Computed values

SrAlNbO5 [C2/c, #15], (110) face, top layer Al, then O, from the bulk band edges | DFT-r2SCAN | valence band maximum below the vacuum level: 8.7 eV
YSi3N5 [P212121], V on Y's site | r²SCAN with HSE06 band edges (remark: further charges may be stable) | unpaired-electron count n_unp at a net charge of +2: 2 | unpaired-electron count n_unp at a net charge of +1: 1 | unpaired-electron count n_unp at a net charge of 0: 2 | unpaired-electron count n_unp at a net charge of -1: 3 | unpaired-electron count n_unp at a net charge of -2: 4
Ca2Ge3O8 [C2/m, #12], vacancy on the calcium sublattice (VCa), under the most favorable growth conditions for the defect | r²SCAN with HSE06 band edges | E_form at the VBM (q = +1): 3.50 eV | E_form at the VBM (q = 0): 5.50 eV | E_form at the VBM (q = -1): 5.79 eV | E_form at the VBM (q = -2): 7.86 eV
NiSn(SO4)2 [C2/m, #12], (100) face, top layer a half layer of O, then O, from the bulk band edges | DFT-HSE06 | valence band maximum below the vacuum level: 8.6 eV
BaCuScS3 [Cmcm, #63] | r²SCAN with HSE06 band edges | Fermi-level limit for hole doping measured upward from the top of the valence band: -0.60 eV | n-type doping limit (E_CBM − E_F): 0.21 eV
ordered Ba0.5Ca0.5ZnGe [P-3m1, #164], (10-12) face, top layer Ge, then Zn | DFT-r2SCAN | E_vac − E_F: 3.2 eV
beta-gallium oxide [C2/m, #12], beryllium substitutional on gallium complexed with a vacancy on the gallium sublattice (BeGa–VGa) | DFT-HSE06 (remark: Be_Ga–v_Ga(+1) can rearrange into a lower defect; a lower state of Be_Ga–v_Ga(+1) may be missing; Be_Ga–v_Ga can rearrange into a lower defect) | net magnetic moment of the defect with charge +1: 1 μB
bixbyite indium oxide, gallium substitutional on indium complexed with a silicon substitutional on indium (GaIn–SiIn) | DFT-HSE06 (remark: shallow levels aren't counted) | highest stable charge state q_max: 2 e | lowest stable charge state: 1 e
akimotoite (magnesium metasilicate) [R-3, #148], vacancy on the magnesium sublattice (VMg) | DFT-HSE06 | E(-1/-2) - E_VBM: 1.65 eV | E_CBM - E(-1/-2): 6.49 eV
sapphire (alumina), yttrium substitutional on aluminum (YAl) | DFT-HSE06 | E(+1/0) - E_VBM: 0.41 eV | E_CBM - E(+1/0): 7.70 eV
orthorhombic zinc silicon nitride [Pna21, #33], nitrogen-on-zinc antisite (NZn), under the most favorable growth conditions for the defect | r²SCAN with HSE06 band edges | E_form at the VBM (q = +3): 5.41 eV | E_form at the VBM (q = +2): 5.08 eV | E_form at the VBM (q = +1): 5.93 eV | E_form at the VBM (q = 0): 7.88 eV | E_form at the VBM (q = -1): 10.12 eV | E_form at the VBM (q = -2): 13.84 eV
ordered Ba0.8Sr0.2SnO3 [P4/mmm, #123], (001) face, top layer BaO, then SnO2, BaO, SnO2, BaO, SnO2 and BaO, from the bulk band edges | DFT-r2SCAN | EA: 2.2 eV
diamond-cubic silicon, diffusion of interstitial tin, q=0 | DFT-HSE06 (remark: In r2SCAN a form with the displaced host atom further from the guest, or the host further rearranged, lies up to 0.1 eV below the lowest compact form) | energy barrier for migration in three dimensions: 0.61 eV
wurtzite ZnO [P63mc], Na on Zn's site next to Na on Zn's site | DFT-HSE06 (remark: shallow levels aren't counted) | highest stable charge state q_max: -1 e | lowest stable charge state: -2 e
monoclinic zirconia, aluminum substitutional on zirconium complexed with a nitrogen substitutional on oxygen (AlZr–NO) | DFT-HSE06 (remark: Al_Zr–N_O(+4) has rearranged away from the named sites) | metastable E(+5/+4) - E_VBM: 0.57 eV | metastable E_CBM - E(+5/+4): 4.64 eV
tetragonal spinel LiZnNbO4 [P4322], (001) surface, ending in half a plane of Zn over O | DFT-r2SCAN | surface formation energy: 1.0 J/m^2
Pd3Te2 [Cmcm], dilute Mn solute | DFT-r2SCAN (remark: it replaces Pd) | dissolution enthalpy under solute-saturated conditions: 0.41 eV | volume change of the host lattice: 3.1 Å³ per solute atom | μ_solute: 4.1 μB
Y3Si4 [Cmcm, #63], (100) face, top layer Y3Si4, then Y3Si4 | DFT-r2SCAN | surface formation energy: 1.4 J/m^2
Mo2FeB2 [P4/mbm], (110) surface, ending in half a plane of B over Mo2B2 | DFT-r2SCAN | E_vac − E_F: 4.9 eV
Ti5VC3 [C2/m], (110) surface, ending in Ti over Ti and 2 C | DFT-r2SCAN | surface formation energy: 2.8 J/m^2
orthorhombic SrIrO3 | DFT-r2SCAN | minimum Ir–O interatomic distance: 2.02 Å | minimum Sr–O interatomic distance: 2.43 Å
Ca4As3 [Pbam, #55], tin substitutional on arsenic (SnAs), 4f site at (0, 0.5, 0.12) | DFT-HSE06 (remark: further charges may be stable) | E(0/-1) - E_VBM: 0.15 eV | E_CBM - E(0/-1): 0.97 eV
Mo15S19 [P63/m, #176], dilute Cu impurity | DFT-r2SCAN (remark: it replaces S) | dissolution enthalpy under solute-saturated conditions: 1.23 eV | volume change of the host lattice: -5.5 Å³ per solute atom
PbVSbO6 [P312, #149], vacancy on the lead sublattice (v_Pb) | DFT-HSE06 (remark: The perfect crystal gains by a distortion that a defect or a carrier set off in another calculation, so it is probably unstable at 0 K, and these numbers are for the undistorted form) | E(+2/-2) - E_VBM: 0.30 eV | E_CBM - E(+2/-2): 1.31 eV